Simulation summary

monoclinic FNbO12P2Ta2 (No. 14) by r²SCAN+rVV10 → V/N 14.3 Å³/atom
trigonal INO4Y4 (No. 164) by r²SCAN+rVV10 → modulus of elasticity in shear 51 GPa, elastic modulus (E) 133 GPa
tetragonal Si2VZr2 (No. 127) by r2SCAN → maximum local moment m_max 1.38 μB, μ_0M_s 0.00 T, absolute value of the spin polarization at E_F 0.00 %, magnetic energy difference ΔE = E_other − E_FM (lowest-energy other order) -68 meV per magnetic atom
monoclinic MgO8TiV2 (No. 12) by HSE06 → calculated energy gap 3.89 eV
tetragonal BaHO2Y (No. 123) by r2SCAN → bulk elastic modulus 94 GPa
orthorhombic CaNb2O4 (No. 63) by r2SCAN (remark: the magnetic order is undecided) → maximum local moment m_max 0.06 μB, μ_0M_s 0.04 T, absolute value of the spin polarization at E_F 29 %, magnetic energy difference ΔE = E_other − E_FM (lowest-energy other order) 1 meV per magnetic atom
orthorhombic Cu2Li2Pt3 (No. 72), (010) face by r2SCAN → work function 4.40 eV
tetragonal BaNd4Os5Si15 (No. 79) by r2SCAN (remark: 4f moments left out) → total magnetic moment per atom 0.00 μB per atom
tetragonal lanthanum oxyfluoride (No. 129), point defect Va_F by r²SCAN, against HSE06's band edges → donor ionisation energy (E_C − E_D) 2.12 eV, E_A − E_V 5.28 eV, deepest defect energy level (above the VBM or below the CBM, whichever is closer) 2.12 eV
BaW6O12 (R-3), (11-20) surface by r2SCAN → γ_surf 0.84 J m⁻²
tetragonal AlN3SiZn (No. 122), (107) face by r²SCAN+rVV10 (remark: may be polar) → γ_surf 2.92 J m⁻²
trigonal Ge2La3O14SbZn3 (No. 150), (20-21) face by r2SCAN (remark: may be polar) → γ_surf 1.07 J m⁻²